Computed values

We ran MACE-MPA-0+D3(BJ) (machine-learned potential) on rhombohedral LiLaO$_2$ in R$\bar{3}$m (remark: doubtful: the cell is unstable against strain in DFT) and found that its bulk modulus is 72 GPa.